First-principles data

* hexafluoroacetylacetone (enol) adsorbed on GaN(0001), with NH2 on three in four of the top Ga atoms and NH3 on the rest, coverage 0.95 per nm², reacted: split into C5HO2F6 (unbound) and H (on N), 1 O-H bond opened: ωB97M-V//r2SCAN+rVV10 (remark: not checked against measurements; the slab has an unscreened polarization field; other products may be lower) E_ads for reactive adsorption from the gas phase (negative if exothermic) -1.30 eV
* H2O2 on the fully Si–Cl terminated Si(111) surface, coverage 0.87 per nm², reacted: split into OH2 (unbound) and O (on Si), 1 O-O and 1 O-H bonds opened and 1 O-H bond formed: HSE06-D3//r2SCAN+rVV10 (remark: not checked against measurements; other products may be lower) E_ads for reactive adsorption from the gas phase (negative if exothermic) -4.26 eV